Compound & Symmetry & Method & Remark & Excess enthalpy over a mechanical mixture of P4mm TlInClBr and P4mm TlInIBr [meV atom⁻¹] \\
\hline
Tl$_4$In$_4$ICl$_3$Br$_4$ & I4mm & PBE & doubtful: the cell and its end members may not have kept one structure & 5.102 \\